Formula; Space group; Functional; Remark; Result
Ta₂NbWC₂; P3m1; r2SCAN meta-GGA; -; "D(E) averaged from about 0.2 eV below to about 0.2 eV above EF 0.310 states/eV per atom; direction-averaged Drude plasma frequency 4.704 eV; unscreened plasma energy in the basal plane 4.539 eV; c-axis unscreened plasma energy 5.018 eV; orientation-averaged ρλ product 14.55 10⁻¹⁶ Ω m²; ab-plane ρ × λ 15.05 10⁻¹⁶ Ω m²"
ordered VTe₁.₇₅Se₀.₂₅; P3m1; HSEsol; doubtful: it includes the strain energy of another functional's geometry; ΔH_mix relative to VTe₂ (P-3m1) and VSe₂ (P-3m1) -10.09 meV per atom